Relaxed structures from a DFT study of Zr on Si's site at the Lomer edge dislocation in Si (Fd-3m)

They can include metastable forms and reference structures, such as a clean host or a free molecule. Learned potentials proposed many of the starting structures, and made any amorphous part.

The defect in the dipole's cell (Si559Zr), relaxed in r2SCAN:
560
Lattice="19.118 -19.3038 -1.9265 19.1181 19.3038 1.9234 0 0 15.3992" pbc="T T T"
Si 19.208 -17.245 0.001
Si 21.222 -15.865 -0.001
Si 17.41 -15.823 0.007
Si 15.892 -11.681 -0.001
Si 19.629 -11.737 -0.001
Si 23.465 -11.738 -0.001
Si 12.126 -11.556 0
Si 25.444 -10.378 0
Si 10.194 -10.292 -0.001
Si 14.049 -10.293 -0.001
Si 17.781 -10.32 -0.001
Si 21.551 -10.345 -0.002
Si 8.274 -6.473 0
Si 12.113 -6.473 -0.001
Si 15.821 -6.311 -0.001
Si 19.521 -6.197 -0.001
Si 23.385 -6.17 -0.001
Si 27.308 -6.084 0.013
Si 31.317 -6.085 0.014
Si 10.193 -5.238 -0.001
Si 6.492 -5.024 0
Si 13.895 -5.024 -0.001
Si 17.57 -4.815 -0.002
Si 21.381 -4.806 -0.002
Si 25.268 -4.737 -0.005
Si 33.356 -4.737 -0.005
Si 9.003 -1.246 -0.001
Si 11.384 -1.246 0
Si 5.418 -0.765 0
Si 14.968 -0.764 -0.001
Si 1.555 -0.706 0.001
Si 18.832 -0.706 0
Si 22.694 -0.659 0.001
Si 35.93 -0.659 -0.001
Si 26.566 -0.482 0.018
Si 32.059 -0.482 0.018
Si 29.313 -4.734 0.052
Si 18.853 -18.591 1.923
Si 17.589 -14.474 1.93
Si 21.397 -14.496 1.924
Si 19.538 -13.1 1.926
Si 23.396 -13.138 1.925
Si 15.825 -12.993 1.924
Si 10.194 -9.012 1.924
Si 14.048 -9.01 1.924
Si 17.779 -8.985 1.924
Si 21.547 -8.955 1.924
Si 25.434 -8.952 1.932
Si 29.312 -8.932 1.923
Si 8.262 -7.747 1.925
Si 12.125 -7.747 1.924
Si 15.891 -7.623 1.924
Si 19.622 -7.563 1.924
Si 23.463 -7.571 1.924
Si 27.354 -7.51 1.937
Si 10.193 -3.993 1.924
Si 6.584 -3.723 1.925
Si 13.803 -3.723 1.924
Si 17.383 -3.459 1.923
Si 21.206 -3.435 1.923
Si 25.149 -3.34 1.92
Si 33.475 -3.34 1.92
Si 29.312 -3.096 1.884
Si 8.505 -2.478 1.924
Si 11.882 -2.479 1.925
Si 4.99 -2.098 1.925
Si 15.397 -2.098 1.923
Si 19.19 -2.051 1.923
Si 23.043 -2.016 1.922
Si 35.58 -2.016 1.921
Si 27.03 -1.877 1.904
Si 31.595 -1.878 1.904
Si 7.941 1.895 1.925
Si 12.446 1.894 1.925
Si 3.944 2.022 1.926
Si 16.444 2.023 1.925
Si 20.298 2.058 1.926
Si 24.074 2.126 1.942
Si 34.551 2.127 1.94
Si 27.626 2.477 1.918
Si 30.999 2.477 1.919
Si 10.193 3.109 1.925
Si 6.047 3.343 1.925
Si 14.34 3.342 1.925
Si 18.284 3.438 1.925
Si 22.097 3.48 1.932
Si 25.7 3.722 1.922
Si 32.924 3.722 1.921
Si 29.312 3.995 1.922
Si 8.256 7.479 1.925
Si 12.132 7.479 1.925
Si 16.04 7.565 1.925
Si 19.877 7.566 1.925
Si 23.613 7.623 1.923
Si 27.38 7.748 1.924
Si 10.194 8.92 1.926
Si 14.062 8.925 1.927
Si 17.955 8.958 1.925
Si 21.724 8.984 1.924
Si 25.457 9.01 1.924
Si 23.684 12.992 1.923
Si 16.121 13.134 1.925
Si 19.984 13.106 1.925
Si 18.124 14.497 1.924
Si 21.934 14.488 1.924
Si 19.201 -17.249 3.848
Si 21.217 -15.868 3.847
Si 17.394 -15.838 3.848
Si 15.891 -11.681 3.849
Si 19.631 -11.734 3.849
Si 12.125 -11.555 3.849
Si 10.194 -10.291 3.849
Si 14.048 -10.293 3.849
Si 17.781 -10.32 3.849
Si 21.552 -10.343 3.849
Si 8.273 -6.473 3.849
Si 12.114 -6.472 3.849
Si 15.824 -6.31 3.849
Si 19.527 -6.195 3.848
Si 23.393 -6.165 3.847
Si 27.347 -6.031 3.84
Si 31.278 -6.031 3.84
Si 10.193 -5.238 3.849
Si 6.491 -5.023 3.849
Si 13.897 -5.024 3.849
Si 17.575 -4.815 3.848
Si 21.39 -4.806 3.847
Si 25.283 -4.736 3.846
Si 33.341 -4.737 3.846
Si 29.312 -4.561 3.833
Si 9.003 -1.246 3.849
Si 11.384 -1.246 3.849
Si 5.413 -0.766 3.85
Si 14.973 -0.765 3.849
Si 1.544 -0.709 3.85
Si 18.844 -0.709 3.849
Si 22.716 -0.665 3.848
Si 35.908 -0.665 3.847
Si 26.658 -0.541 3.844
Si 31.967 -0.541 3.844
Si 7.547 0.544 3.849
Si 12.84 0.544 3.849
Si 3.607 0.668 3.85
Si 16.78 0.668 3.849
Si 20.652 0.712 3.848
Si 24.52 0.772 3.849
Si 34.105 0.773 3.847
Si 28.12 1.244 3.845
Si 30.504 1.244 3.846
Si 25.61 5.023 3.847
Si 33.014 5.023 3.847
Si 29.312 5.239 3.849
Si 23.681 6.31 3.848
Si 27.392 6.473 3.849
Si 31.232 6.474 3.848
Si 17.958 10.348 3.85
Si 21.726 10.319 3.849
Si 25.457 10.294 3.848
Si 19.883 11.74 3.85
Si 23.615 11.681 3.848
Si 22.122 15.844 3.849
Si 18.299 15.869 3.848
Si 20.315 17.253 3.848
Si 23.465 -11.738 3.852
Si 25.443 -10.378 3.855
Si 10.194 4.57 3.85
Si 6.171 4.74 3.85
Si 14.217 4.739 3.85
Si 18.109 4.808 3.85
Si 21.918 4.829 3.855
Si 8.232 6.034 3.851
Si 12.155 6.033 3.851
Si 16.109 6.165 3.851
Si 19.968 6.203 3.852
Si 14.073 10.35 3.859
Si 16.043 11.732 3.851
Si 12.153 11.793 3.864
Si 18.853 -18.592 5.773
Si 17.587 -14.476 5.766
Si 21.394 -14.499 5.772
Si 19.537 -13.102 5.77
Si 23.393 -13.143 5.772
Si 15.824 -12.994 5.773
Si 10.194 -9.011 5.774
Si 14.049 -9.009 5.773
Si 17.781 -8.984 5.773
Si 21.551 -8.952 5.773
Si 25.448 -8.931 5.772
Si 29.312 -8.923 5.772
Si 8.262 -7.747 5.774
Si 12.125 -7.747 5.774
Si 15.892 -7.623 5.773
Si 19.625 -7.562 5.773
Si 23.468 -7.566 5.773
Si 27.377 -7.475 5.772
Si 10.193 -3.993 5.774
Si 6.583 -3.723 5.774
Si 13.804 -3.723 5.774
Si 17.386 -3.46 5.773
Si 21.212 -3.436 5.773
Si 25.16 -3.34 5.772
Si 33.465 -3.34 5.772
Si 29.313 -3.103 5.771
Si 8.505 -2.478 5.774
Si 11.882 -2.479 5.774
Si 4.987 -2.099 5.774
Si 15.399 -2.098 5.773
Si 19.195 -2.053 5.773
Si 23.052 -2.019 5.773
Si 35.572 -2.019 5.772
Si 27.052 -1.889 5.772
Si 31.572 -1.889 5.772
Si 7.94 1.894 5.774
Si 12.447 1.893 5.774
Si 3.94 2.021 5.774
Si 16.448 2.021 5.774
Si 20.306 2.055 5.773
Si 24.099 2.103 5.773
Si 34.525 2.104 5.771
Si 27.623 2.476 5.772
Si 31.001 2.476 5.773
Si 10.193 3.108 5.774
Si 6.045 3.341 5.774
Si 14.341 3.341 5.774
Si 18.289 3.435 5.773
Si 22.112 3.465 5.773
Si 25.701 3.722 5.772
Si 32.923 3.722 5.772
Si 29.312 3.991 5.772
Si 8.257 7.481 5.776
Si 12.131 7.481 5.776
Si 16.041 7.564 5.779
Si 19.874 7.57 5.774
Si 23.615 7.623 5.773
Si 27.381 7.748 5.773
Si 10.194 8.926 5.776
Si 14.063 8.925 5.782
Si 17.953 8.96 5.775
Si 21.725 8.984 5.774
Si 25.457 9.011 5.773
Si 23.681 12.993 5.773
Si 16.113 13.138 5.773
Si 19.978 13.109 5.774
Si 18.115 14.498 5.773
Si 21.93 14.488 5.773
Si 19.207 -17.246 7.696
Si 21.221 -15.867 7.697
Si 17.409 -15.824 7.689
Si 15.892 -11.681 7.698
Si 19.629 -11.737 7.696
Si 23.464 -11.739 7.693
Si 12.125 -11.556 7.698
Si 25.442 -10.378 7.689
Si 10.194 -10.292 7.698
Si 14.049 -10.294 7.697
Si 17.781 -10.32 7.697
Si 21.55 -10.345 7.695
Si 8.273 -6.473 7.699
Si 12.114 -6.472 7.698
Si 15.824 -6.311 7.698
Si 19.527 -6.195 7.697
Si 23.393 -6.165 7.698
Si 27.347 -6.031 7.704
Si 31.278 -6.032 7.704
Si 10.193 -5.238 7.699
Si 6.491 -5.024 7.699
Si 13.897 -5.024 7.698
Si 17.575 -4.816 7.698
Si 21.39 -4.806 7.698
Si 25.283 -4.736 7.699
Si 33.341 -4.737 7.699
Si 29.312 -4.562 7.71
Si 9.003 -1.246 7.698
Si 11.384 -1.246 7.699
Si 5.413 -0.766 7.699
Si 14.973 -0.765 7.698
Si 1.544 -0.709 7.699
Si 18.844 -0.709 7.698
Si 22.716 -0.665 7.697
Si 35.908 -0.665 7.696
Si 26.658 -0.541 7.701
Si 31.967 -0.541 7.7
Si 7.547 0.544 7.699
Si 12.84 0.544 7.698
Si 3.607 0.668 7.699
Si 16.78 0.668 7.698
Si 20.652 0.712 7.698
Si 24.52 0.772 7.697
Si 34.105 0.773 7.696
Si 28.12 1.244 7.699
Si 30.504 1.244 7.7
Si 10.194 4.569 7.698
Si 6.17 4.739 7.698
Si 14.217 4.738 7.699
Si 18.112 4.804 7.698
Si 21.918 4.828 7.691
Si 25.61 5.023 7.698
Si 33.014 5.023 7.697
Si 29.312 5.238 7.696
Si 8.232 6.032 7.698
Si 12.154 6.032 7.698
Si 16.113 6.16 7.698
Si 19.969 6.202 7.695
Si 23.681 6.31 7.697
Si 27.392 6.473 7.697
Si 31.232 6.473 7.696
Si 17.955 10.35 7.699
Si 21.724 10.32 7.698
Si 25.457 10.294 7.698
Si 14.058 10.373 7.699
Si 16.038 11.737 7.699
Si 19.88 11.742 7.698
Si 23.613 11.681 7.698
Si 12.128 11.829 7.699
Si 22.119 15.844 7.698
Si 18.294 15.868 7.698
Si 20.311 17.251 7.698
Si 18.867 -18.588 9.622
Si 17.587 -14.476 9.621
Si 21.397 -14.496 9.621
Si 19.537 -13.102 9.621
Si 23.396 -13.138 9.62
Si 15.826 -12.993 9.623
Si 10.194 -9.012 9.623
Si 14.048 -9.01 9.623
Si 17.779 -8.986 9.622
Si 21.546 -8.956 9.621
Si 25.433 -8.953 9.613
Si 29.312 -8.932 9.622
Si 8.262 -7.748 9.623
Si 12.125 -7.747 9.623
Si 15.891 -7.624 9.623
Si 19.622 -7.563 9.621
Si 23.463 -7.572 9.62
Si 27.354 -7.51 9.608
Si 10.193 -3.993 9.624
Si 6.584 -3.723 9.624
Si 13.803 -3.723 9.623
Si 17.383 -3.46 9.622
Si 21.206 -3.435 9.623
Si 25.149 -3.34 9.624
Si 33.475 -3.34 9.625
Si 8.505 -2.478 9.623
Si 11.882 -2.479 9.624
Si 4.989 -2.098 9.624
Si 15.397 -2.098 9.623
Si 19.19 -2.051 9.623
Si 23.043 -2.016 9.624
Si 35.58 -2.016 9.623
Si 27.03 -1.878 9.64
Si 31.594 -1.878 9.64
Si 7.941 1.894 9.623
Si 12.446 1.894 9.623
Si 3.943 2.022 9.623
Si 16.444 2.022 9.622
Si 20.299 2.057 9.621
Si 24.074 2.126 9.604
Si 34.55 2.126 9.603
Si 27.625 2.477 9.626
Si 30.998 2.477 9.627
Si 10.193 3.108 9.623
Si 6.047 3.342 9.623
Si 14.34 3.341 9.623
Si 18.285 3.436 9.623
Si 22.097 3.479 9.614
Si 25.7 3.721 9.623
Si 32.924 3.721 9.622
Si 29.312 3.995 9.622
Si 8.257 7.481 9.622
Si 12.131 7.481 9.622
Si 16.041 7.564 9.619
Si 19.877 7.566 9.621
Si 23.614 7.623 9.622
Si 27.38 7.747 9.622
Si 10.194 8.925 9.621
Si 14.063 8.925 9.615
Si 17.955 8.957 9.622
Si 21.724 8.984 9.622
Si 25.457 9.01 9.622
Si 23.682 12.993 9.622
Si 16.113 13.138 9.624
Si 19.978 13.108 9.623
Si 18.115 14.498 9.624
Si 21.93 14.487 9.623
Si 29.313 -3.097 9.658
Si 19.208 -17.244 11.548
Si 21.222 -15.865 11.547
Si 17.406 -15.827 11.547
Si 15.892 -11.681 11.548
Si 19.63 -11.737 11.547
Si 23.465 -11.738 11.546
Si 12.126 -11.556 11.548
Si 25.443 -10.378 11.544
Si 10.194 -10.292 11.548
Si 14.049 -10.293 11.548
Si 17.782 -10.32 11.548
Si 21.551 -10.345 11.547
Si 8.274 -6.474 11.548
Si 12.113 -6.473 11.548
Si 15.821 -6.312 11.547
Si 19.521 -6.197 11.546
Si 23.384 -6.17 11.545
Si 27.309 -6.083 11.532
Si 31.315 -6.084 11.532
Si 10.193 -5.239 11.548
Si 6.492 -5.024 11.548
Si 13.895 -5.024 11.548
Si 17.57 -4.816 11.547
Si 21.381 -4.807 11.547
Si 25.267 -4.737 11.55
Si 29.312 -4.729 11.492
Si 33.357 -4.737 11.55
Si 9.004 -1.246 11.548
Si 11.384 -1.246 11.548
Si 5.418 -0.765 11.548
Si 14.968 -0.765 11.547
Si 1.555 -0.707 11.548
Si 18.833 -0.707 11.546
Si 22.695 -0.66 11.546
Si 35.929 -0.659 11.544
Si 26.567 -0.482 11.527
Si 32.058 -0.482 11.526
Si 7.549 0.545 11.548
Si 12.837 0.545 11.548
Si 3.613 0.67 11.548
Si 16.773 0.67 11.547
Si 20.639 0.715 11.547
Si 24.472 0.81 11.526
Si 34.152 0.811 11.525
Si 10.194 4.57 11.547
Si 6.171 4.74 11.547
Si 14.216 4.739 11.548
Si 18.109 4.808 11.547
Si 21.919 4.827 11.546
Si 25.608 5.024 11.547
Si 33.016 5.024 11.546
Si 29.312 5.241 11.546
Si 8.232 6.033 11.547
Si 12.155 6.033 11.547
Si 16.109 6.165 11.546
Si 19.969 6.202 11.547
Si 23.679 6.311 11.547
Si 27.39 6.473 11.547
Si 31.234 6.474 11.546
Si 17.959 10.346 11.547
Si 21.726 10.319 11.547
Si 25.458 10.293 11.547
Si 14.073 10.351 11.539
Si 16.043 11.731 11.547
Si 19.883 11.74 11.547
Si 23.615 11.68 11.547
Si 12.152 11.793 11.534
Si 22.122 15.844 11.548
Si 18.299 15.869 11.548
Si 20.315 17.252 11.548
Si 28.114 1.238 11.552
Si 30.509 1.237 11.553
Si 18.867 -18.588 13.474
Si 17.587 -14.476 13.474
Si 21.397 -14.496 13.473
Si 19.537 -13.102 13.473
Si 23.396 -13.138 13.472
Si 15.826 -12.992 13.473
Si 10.194 -9.012 13.473
Si 14.048 -9.01 13.473
Si 17.78 -8.985 13.473
Si 21.548 -8.955 13.472
Si 25.438 -8.948 13.472
Si 29.312 -8.938 13.472
Si 8.262 -7.747 13.474
Si 12.125 -7.747 13.473
Si 15.891 -7.623 13.473
Si 19.623 -7.563 13.472
Si 23.464 -7.571 13.472
Si 27.364 -7.507 13.472
Si 10.193 -3.994 13.473
Si 6.589 -3.724 13.474
Si 13.798 -3.724 13.473
Si 17.368 -3.461 13.472
Si 21.166 -3.438 13.472
Si 25.059 -3.335 13.472
Si 33.565 -3.335 13.472
Zr 29.312 -2.953 13.476
Si 8.508 -2.478 13.473
Si 11.88 -2.479 13.474
Si 4.999 -2.098 13.474
Si 15.388 -2.097 13.473
Si 19.167 -2.05 13.473
Si 22.988 -2.02 13.473
Si 35.636 -2.02 13.471
Si 26.823 -1.78 13.472
Si 31.801 -1.779 13.471
Si 7.941 1.895 13.473
Si 12.445 1.895 13.473
Si 3.944 2.023 13.474
Si 16.443 2.023 13.473
Si 20.298 2.059 13.473
Si 24.08 2.121 13.473
Si 34.545 2.122 13.471
Si 27.626 2.482 13.472
Si 30.998 2.481 13.473
Si 10.193 3.109 13.473
Si 6.047 3.343 13.473
Si 14.339 3.342 13.473
Si 18.283 3.439 13.473
Si 22.1 3.476 13.473
Si 25.699 3.723 13.472
Si 32.925 3.723 13.472
Si 29.312 3.998 13.472
Si 8.256 7.479 13.472
Si 12.132 7.479 13.473
Si 16.04 7.565 13.473
Si 19.877 7.566 13.473
Si 23.613 7.623 13.472
Si 27.38 7.747 13.472
Si 10.194 8.92 13.472
Si 14.062 8.925 13.471
Si 17.954 8.958 13.473
Si 21.724 8.984 13.472
Si 25.456 9.01 13.472
Si 23.684 12.992 13.472
Si 16.122 13.133 13.472
Si 19.984 13.106 13.472
Si 18.124 14.497 13.473
Si 21.934 14.487 13.473
Si 7.55 0.545 15.399
Si 12.837 0.545 15.399
Si 3.614 0.67 15.4
Si 16.773 0.67 15.399
Si 20.639 0.716 15.399
Si 24.472 0.811 15.419
Si 34.153 0.812 15.418
Si 28.114 1.237 15.391
Si 30.51 1.237 15.392
Si 10.194 4.57 15.399
Si 6.171 4.739 15.399
Si 14.216 4.739 15.399
Si 18.109 4.808 15.399
Si 21.919 4.827 15.4
Si 25.608 5.024 15.397
Si 33.016 5.024 15.397
Si 29.312 5.242 15.398
Si 8.232 6.033 15.399
Si 12.155 6.033 15.399
Si 16.109 6.165 15.399
Si 19.969 6.202 15.399
Si 23.679 6.311 15.398
Si 27.39 6.474 15.398
Si 31.234 6.474 15.397
Si 17.958 10.347 15.399
Si 21.726 10.319 15.398
Si 25.457 10.293 15.398
Si 14.068 10.355 15.399
Si 16.041 11.732 15.399
Si 19.882 11.741 15.398
Si 23.615 11.681 15.397
Si 12.142 11.796 15.398
Si 22.137 15.842 15.398
Si 18.34 15.866 15.398
Si 20.338 17.254 15.398
